Simulation summary

At the PBEsol level, scandium and vanadium co-doped tetragonal-phase ZrO2 (P42/nmc), at 9.38% and 9.38% of cation sites, respectively (stress-free, one quasi-random Zr26Sc3V3O64 cell) (remark: the same calculation in r2SCAN+rVV10 missed its lab check; the cell is held, and may deform if free) shows a mean static permittivity (at fixed strain) of 51.8, a lowest principal static permittivity (at fixed strain) of 22.8, a middle principal static permittivity (at fixed strain) of 49.0 and a highest principal static permittivity (at fixed strain) of 83.5.

According to PBEsol, Te-doped polar orthorhombic HfO2 (Pca2₁) with Te on 3.12% of cation sites (stress-free, one quasi-random Hf31TeO64 cell) has a mean static permittivity (at fixed strain) of 23.2, a static permittivity along the long axis a (at fixed strain) of 21.2, a static permittivity along b (at fixed strain) of 25.6 and a static permittivity along the polar axis c (at fixed strain) of 22.8.

At the LDA level, polar orthorhombic (Pca21) Hf0.5Zr0.5O2 with Ga on 6.25% of the cation sites and Ta on 6.25% of the cation sites (stress-free, one quasi-random Hf14Zr14Ga2Ta2O64 cell) shows a mean static permittivity (at fixed strain) of 23.4, a static permittivity along the long axis a (at fixed strain) of 20.1, a static permittivity along b (at fixed strain) of 25.9 and a static permittivity along the polar axis c (at fixed strain) of 24.2.

At the r2SCAN+rVV10 with PBEsol's Born charges and ε∞ level, RP-phase Sr2TiO4 with 2 Zr_Ti per 4 f.u. (lowest arrangement found, stress-free, space group P21/c, the ideal Ruddlesden-Popper cell's axes a ≤ b, single domain at 0 K and fixed strain) (remark: this method missed its lab check) shows a mean static permittivity of 32.6, a static permittivity along a of 39.9, a static permittivity along b of 39.9 and a static permittivity along c of 18.1.

At the r2SCAN+rVV10 level, Ti-doped polar orthorhombic HfO2 (Pca2₁) with Ti on 9.38% of cation sites (stress-free, one quasi-random Hf29Ti3O64 cell) shows a mean static permittivity (at fixed strain) of 24.6, a static permittivity along the long axis a (at fixed strain) of 21.0, a static permittivity along b (at fixed strain) of 26.5 and a static permittivity along the polar axis c (at fixed strain) of 26.3.

According to PBEsol, vacancy-compensated La-doped Hf0.5Zr0.5O2 (monoclinic, P21/c) with 6.25% La on cation sites and 1.56% vacancies on O sites (clamped to the polar phase's (001) plane at +2% biaxial strain, in its own lowest orientation, one quasi-random Hf15Zr15La2O63 cell) (remark: not checked against measurements) has a mean static permittivity (at fixed strain) of 20.4, a static permittivity normal to the film (at fixed strain, with its long axis in the film's plane and its twofold axis in the film's plane) of 23.4, a mean optical permittivity of 5.08, a lowest principal static permittivity (at fixed strain) of 17.3, a middle principal static permittivity (at fixed strain) of 20.4 and a highest principal static permittivity (at fixed strain) of 23.4.

According to r2SCAN, o-HfO2 (Pca2₁, polar) ((011) film at +2% biaxial strain) (remark: not checked against measurements) has a mean static permittivity (at fixed strain) of 24.1, a static permittivity normal to the film (at fixed strain) of 24.3, a mean optical permittivity of 4.69, a static permittivity along the long axis a (at fixed strain) of 20.5, a static permittivity along b (at fixed strain) of 26.2 and a static permittivity along the polar axis c (at fixed strain) of 25.7.

According to r2SCAN+rVV10, HfO2 in the tetragonal P42/nmc phase with 18.8% cerium substitution on the cation sublattice (stress-free, one quasi-random Hf26Ce6O64 cell) (remark: this method missed its lab check; the tetragonal cell is distorted, and is tetragonal only on average) has a mean static permittivity (at fixed strain) of 28.9, a lowest principal static permittivity (at fixed strain) of 25.6, a middle principal static permittivity (at fixed strain) of 29.8 and a highest principal static permittivity (at fixed strain) of 31.3.

According to PBEsol, t-phase ZrO2 (P42/nmc) with 12.5% Gd (cation-site basis) and 3.12% compensating O vacancies (O-site basis) (clamped to the polar phase's (111) plane at 0% biaxial strain, in its own lowest orientation, one quasi-random Zr28Gd4O62 cell) (remark: the same calculation in r2SCAN+rVV10 missed its lab check; the tetragonal cell is distorted, and is tetragonal only on average) has a mean static permittivity (at fixed strain) of 35.1, a static permittivity normal to the film (at fixed strain, with its fourfold axis at about 55° to the film's normal) of 31.6, a lowest principal static permittivity (at fixed strain) of 30.6, a middle principal static permittivity (at fixed strain) of 34.6 and a highest principal static permittivity (at fixed strain) of 39.9.

At the r2SCAN+rVV10 with PBEsol's Born charges and ε∞ level, rutile-type TiO2 with 5 Ge substituted for Ti per 8 formula units (one quasi-random cell, stress-free, space group Immm, the ideal rutile cell's axes a ≤ b, single domain at 0 K and fixed strain) (remark: this method missed its lab check; undoped rutile TiO2 comes out much too soft) shows a mean static permittivity of 32.7, a static permittivity along a of 37.2, a static permittivity along b of 37.2 and a static permittivity along c of 23.7.

According to PBEsol, a rocksalt MgO/BeO (110) superlattice (2 and 2 cation planes in turn, stress-free, space group P1, pseudocubic axes a ≤ b, single domain at 0 K and fixed strain) (remark: not checked against measurements; the rock-salt cell is probably only metastable; r2SCAN+rVV10 misses the rise in permittivity seen in real (Be,Mg)O films) has a mean static permittivity of 9.39, a static permittivity normal to the layers of 7.73, a static permittivity along a of 9.09, a static permittivity along b of 8.99 and a static permittivity along c of 10.1.

According to r2SCAN, yttrium and tantalum co-doped tetragonal-phase Hf0.5Zr0.5O2 (P42/nmc), at 3.12% and 3.12% of cation sites, respectively (stress-free, one quasi-random Hf15Zr15YTaO64 cell) (remark: the same calculation in r2SCAN+rVV10 missed its lab check; functionals disagree widely) has a mean static permittivity (at fixed strain) of 89.5, a lowest principal static permittivity (at fixed strain) of 18.3, a middle principal static permittivity (at fixed strain) of 108.8 and a highest principal static permittivity (at fixed strain) of 141.4.